Simulation summary

## zinc-blende ZnS in F-43m, interstitial H
r2SCAN with HSE06 band edges results
remark: such peaks were too low in GaN
emission maximum assuming radiative hole capture by a center of charge -1: 0.99 eV

## SiO2 on Si(001), added F atom (bonded to 1 Si at 1.61 Å; 0.6 Å into the amorphous SiO2 from the interface) at a Si dangling bond (backed by three Si, a model of the Pb1 centre) with added F (charge 0; at the interface) in a stack
PBEsol ΔSCF on HSE06 geometries results
remark: atoms' shifts narrowly missed their lab check; one small model of the interface
Si-VBM-referenced F 1s binding energy Eb with single-line calibration to experiment: 685.41 eV

## MoBr4 on Mo(110) with 3.6 preadsorbed C2H5 per nm², in-plane cell area 1.12 nm²
rev-vdW-DF2 results
remark: this method missed its lab check on clean surfaces; an adsorbed state may be short-lived
surface binding energy of the adsorbate, Eb (negative if bound): -4.92 eV

## H interstitial near the interface of fully strained Al0.5Ga0.5N on GaN(0001), 5.1 Å into the GaN from interface 2, the N face, (000-1), of GaN against Al0.5Ga0.5N, bonded to 1 N at charge +1, bonded to 3 Ga at charge -1, Fermi level at the VBM of GaN, against H2 molecules
r2SCAN results
remark: one site in one model; not checked against measurements
E^f (q = 0): 2.93 eV
E^f (q = -1): 4.41 eV

## NbAl3 in #139, D0₂₂ type, tensile loading along [001] superimposed on 2 GPa hydrostatic tension held fixed, remaining stresses relaxed, stress and strain referred to the hydrostatically stretched state
r2SCAN results
σ_true (tension, ε = 1%): 2.63 GPa
σ_true (tension, ε = 2.5%): 6.36 GPa
σ_true (tension, ε = 5%): 12.0 GPa
σ_true (tension, ε = 7.5%): 16.9 GPa
σ_true (tension, ε = 10%): 21.0 GPa
σ_true (tension, ε = 12.5%): 24.3 GPa

## homogeneous gas reaction in which Rh(CH3)2Cl and Al(CH3)3 swap ligands to yield Rh(CH3)3 and Al(CH3)2Cl
r2SCAN-D4//ωB97X-D3(BJ) results
remark: not checked against measurements
enthalpy of reaction at 298 K: -95.6 kJ/mol

## Ru(0001), with a quarter layer of O in hcp hollows (2×2), band of the symmetric C-H stretch of CH3 bonded to Si (3 modes per cell) at the reacting site after the step SiMe3(NMe2) → SiMe3* + NMe2*, in-plane cell area of 1.0 nm²
PBEsol results
remark: the product may have lower forms
average length of the stretching bonds: 1.104 Å

## wurtzite AlN in P63mc, Sr on Al's site, charge +1, spin 1, about Cs symmetry, nucleus: Al with 4 N at 1.85 to 1.94 Å, 1.94 Å from the atom with the most spin, mean of 2 alike
r2SCAN on HSE06 geometries results
²⁷Al quadrupolar coupling constant: 8.70 MHz
atomic spin population (Voronoi partitioning): -0.002 electrons

## amorphous InGaZnO4 of low density (4.75 g/cm³), In atom (neighbours O at 2.09, 2.19, 2.21, 2.32, 2.34 and 2.37 Å; nearest metal Ga at 3.02 Å; 4.75 Å from the defect) at an O vacancy holding one H (charge 0; as H on metal; the missing O was bonded to 2 In, 1 Ga and 1 Zn; nearest metals In at 1.9 Å, In at 2.5 Å, Zn at 2.6 Å, Ga at 2.9 Å and Zn at 3.4 Å)
LAK on r2SCAN geometries results
remark: a learned potential made the glass; it may ionize in a larger cell; this form is never the stable one in HSE06
s-channel spin population in the atom's projector augmented-wave sphere: 0.006 electrons
p-electron spin moment of the atom within its PAW sphere: 0.000 electrons
spin-up minus spin-down d occupation in the atom's PAW sphere: -0.001 electrons

## TiO2 in #141, anatase structure, uniaxial tension along [100], all other stress components relaxed
r2SCAN results
remark: past the first instability in r2SCAN
volume strain εV in tension at ε = 20%: 12.9 %
volume strain εV in tension at ε = 22.5%: 15.0 %
volume strain εV in tension at ε = 25%: 17.3 %
volume strain εV in tension at ε = 27.5%: 19.6 %

## Ta5N6 in #193, Ga interstitial migration
RPBE on r2SCAN geometries results
remark: not checked against measurements; may be a little too low, as the path may rely on the cell's periodic images
barrier to migration parallel to the (001) plane: 3.41 eV
upper bound on the 3D migration barrier: 5.62 eV
formation energy of the highest transition state for Ga migration, referenced to bulk Ga: 6.86 eV

## the gas-phase dissociation La(OEt)3 → La(OEt)2 + OEt
PBE0-D3(BJ)//ωB97X-D3(BJ) results
remark: not checked against measurements; a structure keeps a stray imaginary mode
energy required to break the bond at T = 0 K: 4.36 eV

## α-cristobalite SiO2(101) with 4.9 single silanols per nm², band of the O-H stretch of weakly hydrogen-bonded OH bonded to B (one mode per cell) at the reacting site before the step B-O-H* + Hf(NMe2)4 → B-O-Hf(NMe2)3* + HNMe2 (earlier: BCl3 binds at O-H and loses Cl as HCl, then H2O replaces the grafted group's Cl with OH, releasing HCl (twice)), 1.6 nm² cell
rev-vdW-DF2 results
remark: not checked against measurements
surface-normal component of the infrared intensity per cell: 31 km/mol

## the reaction SiH2I2* → SiH2I* + I* on Si-terminated CoSi2(111) precovered with 1.8 PF3 per nm², 1.12 nm² cell
harmonic transition-state theory on RPBE//rev-vdW-DF2 results
remark: any barrier to entering the layer is left out
log10(reaction probability per collision from the gas) at 300 °C, site blocking by the layer ignored: -12.6

## Ge4SeS3 in #2, erbium incorporated on the germanium sublattice, ordered alloy, Wyckoff position 2i, coordinated by 3 S at an average distance of 2.44 Å
DD-RSH-CAM results
nearest-neighbour distance dNN of Er (neighbour: S), charge +1: 2.71 Å
off-center displacement of Er (charge state +1): 0.44 Å

## monoclinic ZrO2 in #14, Mg on the Zr site paired with Ta on the Zr site (Mg_Zr–Ta_Zr), energetically preferred configuration in each charge state
r2SCAN results
remark: the supercell may bias an open shell's anisotropy; not checked against measurements
change in formation energy per unit tensile biaxial strain in the (001) plane for charge state -2 with the Fermi level at the valence band maximum: 13 meV/%
formation energy change per unit tensile strain under [100] uniaxial stress, q = -2, EF at the valence band maximum: -70 meV/%